DFT results

Calculations on Zr_Si–V_Si defect complex in zirconium monosilicide (ZrSi) in Cmcm with RPBE + transition-state theory with r²SCAN vibrations (remark: the same calculation in r2SCAN missed its lab check on diffusion in compounds; a lower path may exist) yield a log10 of the defect's own diffusion coefficient in cm²/s at 300 °C (along b) of -36.4.
With ωB97X-D3(BJ), we obtain for the product complex of the gas-phase ligand exchange Cu(acac)2 + AlCl3 → Cu(acac)Cl + Al(acac)Cl2 (doublet; acac: acetylacetonate) an entropy at 298 K and 1 bar relative to the separated reactants of -172.8 J/(mol K), a Cu-Cl distance (additional bond between the two reactants) of 2.30 Å, a Cu-Cl Mayer bond order (additional bond between the two reactants) of 0.55, a O-Al distance (additional bond between the two reactants) of 1.96 Å, a O-Al Mayer bond order (additional bond between the two reactants) of 0.48 and a total Hirshfeld charge on the first reactant's atoms of 0.43 e.
With r²SCAN+rVV10, we obtain for an N atom (bonded to 2 C and Ti; N-C 1.43 to 1.44 Å, N-Ti 1.95 Å) of intact adsorbed Ti(NMe2)4 on clean RuAl(110) (surface concentration Γ = 1.00 nm⁻²) a height above the adsorbate-free surface's top heavy atom of 2.7 Å.
With r²SCAN+rVV10 on rev-vdW-DF2 geometries, we obtain for an ordered monolayer of the alkyne C12H5F17 (Si-H* + R-C≡CH → Si-CH=CHR*, R = 1H,1H,2H,2H-perfluorodecyl) on Si(111), with one H on each top Si atom (3.13 molecules per nm², 2 per cell) (remark: not checked against measurements) a reaction energy per molecule (from the uncoated surface and the gas, negative if favourable) of -2.96 eV.
Calculations on the point defect Y(Ni) in B31 nickel monosilicide with PBEsol (remark: not checked against measurements) yield a lowest principal value of the elastic dipole (positive if it expands the crystal) of 13.4 eV, a middle principal value of the elastic dipole (positive if it expands the crystal) of 23.2 eV and a highest principal value of the elastic dipole (positive if it expands the crystal) of 34.7 eV.
Calculations on a surface Rh atom (bonded to 9 Rh, and to F of the adsorbate; level with the adsorbate-free surface's top heavy atom; one of 6 alike) beside reacted F2 (split into 2 × F (on Rh)) on bare Rh(111) surface (surface concentration Γ = 1.01 nm⁻²) with r²SCAN on r²SCAN+rVV10 geometries (remark: other products may be lower) yield a Bader charge of Rh (ground state) of 0.13 e, a Bader charge of Rh (with the core hole, counting its charge) of 0.00 e and a range of the initial-state Rh 3d5/2 shifts over the like atoms (highest less lowest) of 0.08 eV.
Calculations on the asymmetric 44° grain boundary (1 0 1)/(4 3 -5) in Os2Al3-type Ru2Al3 with RPBE (remark: not checked against measurements) yield a grain boundary energy of 1.43 J/m².
Calculations on gaseous Te(NCO)2 (name: bis(isocyanato)tellurium) with ωB97M-V without VV10//ωB97X-D3(BJ) yield a dipole moment of 2.77 D.